Crystal	Space group	Theory	net spin moment [μB/atom]
Cu8Mo3O16(SO4)	#6	DFT-HSE06	0.06
Zr3Ta3C	Fd-3m	DFT-PBEsol	0.00